Simulation summary

According to PBE0-D3(BJ), the gas-phase reaction BH2(NEt2) → BH2(NHEt) + C2H4 has an imaginary frequency of the transition state (absolute value) of 2203 cm^-1, an internuclear distance of the partially broken C-H bond in the activated complex of 1.420 Å, an internuclear distance of the partially broken N-C bond in the activated complex of 2.001 Å and an interatomic distance between nitrogen and hydrogen in the transition state, for the bond that forms of 1.352 Å.
At the binary-encounter-Bethe (BEB) theory on Hartree-Fock orbitals with an ωB97M-V threshold level, gaseous TiCl(NH2)2 (name: diamidochlorotitanium) (remark: not checked against measurements; Hartree-Fock's electronic state may differ from DFT's) shows an electron-impact TICS at 8 eV of 0.0473 Å², an electron-impact TICS at 10 eV of 0.283 Å², an electron-impact TICS at 12 eV of 0.638 Å², an electron-impact TICS at 15 eV of 2.09 Å², an electron-impact TICS at 20 eV of 4.77 Å² and an electron-impact TICS at 30 eV of 8.32 Å².
At the PBEsol ΔSCF on r2SCAN+rVV10 geometries level, an N atom (bonded to H and 2 C, and to Al of the surface) of intact adsorbed HNMe2 on amorphous Al₂O₃ bearing 7.2 OH groups per square nanometer (coverage 0.90 × 10¹⁴ cm⁻²) (remark: one small patch, and a learned potential made the glass; the surface is metastable, as it has a lower form) shows a N 1s core ionization energy (relative to the vacuum level of the surface with no adsorbate, calibrated using one experimental peak) of 405.92 eV.
According to r2SCAN+rVV10, C substitutional at the Se site of freestanding single-layer 1T-SnSe₂ (remark: the same atoms are lower as another defect; such values missed their lab check) has a transition level ε(+/2+) measured from the VBM of -0.10 eV, a transition level ε(+/2+) measured down from the CBM of 1.21 eV, an ε(+2/+1) vs. vacuum of -6.44 eV, a transition level ε(0/+) measured from the VBM of 0.62 eV, a transition level ε(0/+) measured down from the CBM of 0.48 eV and an ε(+1/0) vs. vacuum of -5.72 eV.
According to r2SCAN+rVV10, polar orthorhombic (Pca21) Hf₀.₅Zr₀.₅O₂ with Sr on 3.12% of the cation sites and compensating vacancies on 1.56% of the O sites (single-domain (111) epitaxial film at -3% in-plane biaxial strain, single Zr₁₆Hf₁₅SrO₆₃ SQS, 1 ∥ long axis, 3 ∥ polarization defined relative to the fluorite phase) (remark: not checked against measurements) has a C44 of 92 GPa, a C55 of 97 GPa and a C66 of 129 GPa.
According to PBE0-D3(BJ)//ωB97X-D3(BJ), the gas-phase ion-pair formation e⁻ + SiMe3(NCO) → SiMe3⁺ + NCO⁻ + e⁻ (remark: not checked against measurements) has a thermochemical reaction threshold ΔE(0 K) of 8.06 eV.
At the r2SCAN+rVV10 with HSE06 band edges + a polaron self-interaction correction level, an Asᵢ center in GaSb (at the chemical-potential limit giving the lowest formation energy, Δμ(As) = -0.46 eV (elemental reference)) (remark: an unsure finite-size correction; a lower state may be missing; not checked against measurements) shows a defect formation energy ΔH_D,q (q = 0, E_F = E_V) of 3.31 eV.
According to rev-vdW-DF2//r2SCAN+rVV10, pyridine adsorbed on amorphous TiO₂ surface bearing 4.1 OH groups per nm² (surface cell area 1.46 nm²) (remark: not checked against measurements; one patch of a glass that a learned potential made) has a ΔE_ads for the molecularly adsorbed state (negative = stable) of -1.22 eV.
At the r2SCAN level, an O vacancy holding one H in amorphous In-Zn oxide (In:Zn = 5:1) (total charge 0, r(H–In)₁ = 1.91 Å, r(H–In)₂ = 1.96 Å, r(H···O) = 2.62 Å to the nearest O) (remark: a learned potential made the glass) shows a Bader charge of the hydrogen atom of -0.47 e.
According to r2SCAN, a Ga atom (bonded to 4 O; 3.47 Å from the defect) at interstitial H (charge +1; as a hydroxyl; nearest metals Ga at 2.6 Å, Zn at 2.7 Å, In at 2.7 Å, In at 3.0 Å and In at 3.0 Å) in amorphous InGaZnO4 (cooled at 270 K/ps) (remark: such values missed their lab check; a learned potential made the glass; includes a lasting rearrangement of the glass) has a ⁷¹Ga quadrupole coupling C_Q (eQV_zz/h) of 9.5 MHz and an electric field gradient asymmetry parameter of 0.72.
At the rev-vdW-DF2//r2SCAN+rVV10 level, the etch reaction Cu(s) + 2 Hacac(g) → Cu(acac)2(g) + H2(g) of bulk Cu (Fm-3m) (remark: only r2SCAN+rVV10 has a lab check's verdict) shows an overall reaction energy per removed atom of 1.27 eV.
According to r2SCAN-D4/SMD//B3LYP-D4, H₂O₂ + GeH₂(OH)(SiH₃) → H₂O + GeH(OH)₂(SiH₃) (in water) (1 M undissociated species in pure water, implicit solvent only) (remark: checked against only a few measurements) has a Gibbs free energy of reaction at 25 °C of -372.1 kJ mol⁻¹.
According to r2SCAN, a Si dangling bond (backed by two Si and one Ge, a model of the Pb1 centre) near the interface of SiO2 on Si0.75Ge0.25(001) strained to Si (1.0 Å into the Si0.75Ge0.25 from interface 1, total charge +1, reaction: Si-H + H in a bond of the channel → bare Si + H2) (remark: one path at one site in one model; an end point may not be fully relaxed; the same calculation in HSE06 missed its lab check) has an activation energy of the reverse reaction of 0.53 eV.
At the HSE06 level, As on Si's site in beta-Si3N4 (P63/m) (charge +1) shows a smallest eigenvalue of the on-site force-constant matrix of As of 38.7 eV/Å², a middle eigenvalue of the on-site force-constant matrix of As of 42.4 eV/Å² and a maximum principal value of the onsite force-constant tensor Φ_ii of the arsenic atom of 45.7 eV/Å².
At the rev-vdW-DF2//r2SCAN+rVV10 level, the reaction H* + H* → H2(g) (recombinative desorption) at neighbouring atoms of two dimers in one row (Si-H and Si-H) on otherwise clean 2×1-reconstructed Si(001) with one Ga atom at the closest like top site that shares no bond with the site (2.36 nm² supercell) (remark: r2SCAN+rVV10 missed its lab check on barriers; a bare dimer is flat rather than buckled in some state) shows an activation energy E_a of 1.99 eV and a reverse activation barrier measured from the adsorbed final state of 0.03 eV.
According to LDA, Ruddlesden-Popper Sr3Ti2O7 ((001) film at +2% biaxial strain, space group Cmc21, the ideal Ruddlesden-Popper cell's axes a ≤ b) (remark: not checked against measurements; functionals give different space groups; the cell is polar, so this may be a frozen ferroelectric's response) has a formal-charge ionic polarization of 12.0 μC cm⁻².
According to harmonic transition-state theory on rev-vdW-DF2, CH₃CH(CH₂)CH₃ transfer from Al(CH₃CH(CH₂)CH₃)3Cl* to the Al/Ir-terminated IrAl(110) surface to give Al(CH₃CH(CH₂)CH₃)2Cl* and CH₃CH(CH₂)CH₃* (remark: this method missed its lab check on barriers; a bond is so stretched that an adsorbate may be little more than its pieces; the path may not begin at the reactant's pose; DFT didn't follow the whole path) has a log10(k_f/s⁻¹) at 200 °C of 11.8, a log10(k_f/s⁻¹) at 300 °C of 12.0 and a log10(k_f/s⁻¹) at 400 °C of 12.2.
According to r2SCAN, K on an interstitial site at the Shockley partial with a 30° angle between Burgers vector and dislocation line in Si (Fd3̄m, No. 227) (Burgers vector 1/6⟨112⟩, line along ⟨110⟩, glide plane (111), core structure: glide set, with its core atoms paired along the line, one defect per 15.4 Å of line) (remark: not checked against measurements) has a bulk defect level (+1/-1) above E_v of 0.56 eV.
According to scalar-relativistic CCSD(T), an isolated Ne⁰–Cr⁰ atom pair (lowest state found, referenced to the free atoms) (remark: not checked against measurements) has an E_int at R = 0.9 Å of 70.94 eV, an E_int at R = 1 Å of 47.76 eV, an E_int at R = 1.1 Å of 30.48 eV, an E_int at R = 1.2 Å of 19.17 eV, an E_int at R = 1.3 Å of 12.02 eV and an E_int at R = 1.4 Å of 7.610 eV.
According to HISS, interstitial Pt in α-quartz SiO2 (P3221) (net spin 1 μB at charge -1 and 0 μB at charge -2, in a metastable form at charge -1) (remark: one charge is never the lowest (negative U); this method missed its lab check) has a transition level ε(2-/-) measured from the VBM of 5.22 eV and a transition level ε(2-/-) measured down from the CBM of 3.75 eV.
According to r2SCAN-D4//ωB97X-D3(BJ), gas-phase H₂O activation by RhCl(CO)₂ through oxidative addition to yield RhH(OH)Cl(CO)₂ (remark: the same calculation in ωB97M-V missed its lab check on transition metals' reaction enthalpies) has a reaction enthalpy ΔH_r (298 K) of 7.6 kJ mol⁻¹.
According to LC-ωPBE-D3(BJ)/SMD//B3LYP-D4, the aqueous cleavage of the Si-N bond of Si(OH)3-NHBH2 (a cluster model of SiBN) by HF with H3O⁺ (3 further explicit waters, etchant at 1 mol/L, its parts already together, associative path) (remark: this method missed its lab check) has a relative Gibbs energy of the post-reaction complex (25 °C, separated reactants as zero) of -40.3 kJ mol⁻¹.
At the RPBE//rev-vdW-DF2 level, AlH(acac) adsorbed on Al/Rh-terminated RhAl(110) (acac: acetylacetonate) (remark: the same calculation in rev-vdW-DF2 missed its lab check) shows a formation energy taking Al(s), CH₄(g), H₂O(g) and H₂(g) as the reference states of 3.21 eV.
According to LDA, wurtzite GaN with 16.7% Lu on the cation sublattice (stress-free, Ga₄₀Lu₈N₄₈ SQS supercell, one configuration) (remark: not checked against measurements) has a cell length a of 3.238 Å and a lattice parameter c of 5.190 Å.
According to RPBE on rescaled r2SCAN geometries, interstitial B in RhSi (Pnma) (most stable site, B taken from α-rhombohedral B) (remark: not checked against measurements) has a dissolution energy neglecting zero-point vibrations of 1.35 eV.
According to optB88-vdW//rev-vdW-DF2, the reaction MoO(EtCp)* → Mo(EtCp)* + O* on Mo(110) (remark: the same calculation in rev-vdW-DF2 missed its lab check) has an activation barrier relative to the adsorbed reactant of 0.67 eV.
According to rev-vdW-DF2, B substituting for S in free-standing monolayer 2H-WS₂ (remark: not checked against measurements) has a formation energy when neutral (from α-B and α-S) of 4.09 eV.
According to DD-RSH-CAM, substitutional vanadium on the yttrium site in C-type Y₂O₃ (substitutional on Wyckoff letter d (multiplicity 24), surrounded by 6 oxygen atoms averaging 2.28 Å away) (remark: less sure for a partly filled d or f shell; a charge may not be stable; the carriers may be the host's own; the host's gap may be too wide; this method missed its lab check) has a transition level ε(2-/-) measured from the VBM of 7.03 eV and a transition level ε(2-/-) measured down from the CBM of 0.05 eV.
At the PBE0-D3(BJ) level, gaseous SeH(SiH3) shows a d_Se-H (central atom-ligand bond) of 1.467 Å, a d_Se-Si (central atom-ligand bond) of 2.277 Å, an IAO partial charge of the central Se atom of -0.26 e and an atoms-in-molecules (AIM) charge of the central Se atom of -0.53 e.
At the r2SCAN level, interstitial H in a non-crystalline In-Ga-Zn mixed oxide (In:Ga:Zn = 5:1:6 by moles of metal) (charge -1, with H bonded to Zn at 1.67 Å, In at 1.87 Å, Zn at 2.23 Å, and 2.57 Å from the nearest O) (remark: a learned potential made the glass; this method's wavenumbers just missed their lab check) shows a harmonic ν_max of H of 1634 cm^-1 and a Bader charge of the hydrogen atom of -0.45 e.
According to r2SCAN with HSE06 band edges, a Niᵢ center in Ge (at the chemical-potential limit giving the lowest formation energy, Δμ(Ni) = -0.52 eV (elemental reference)) (remark: an unsure finite-size correction; a lower state may be missing; the defect may not keep this charge in a larger cell; not checked against measurements) has a defect formation energy ΔH_D,q (q = +3, E_F = E_V) of 2.98 eV, a defect formation energy ΔH_D,q (q = +2, E_F = E_V) of 2.23 eV and a defect formation energy ΔH_D,q (q = +1, E_F = E_V) of 2.09 eV.
According to HSE06, HfO₂ in the monoclinic P21/c phase with cation-site fractions of 6.25% La and 3.12% Ce and a compensating O-site vacancy fraction of 1.56% (stress-free, Hf₂₉La₂CeO₆₃ SQS supercell, one configuration) has a mean static dielectric constant at fixed strain of 18.8, a minimum principal static dielectric constant (clamped, constant strain) of 16.1, an ε_2^S (static, ε_1^S ≤ ε_2^S ≤ ε_3^S, principal values) of 19.3 and a highest principal static relative permittivity at constant strain of 20.9.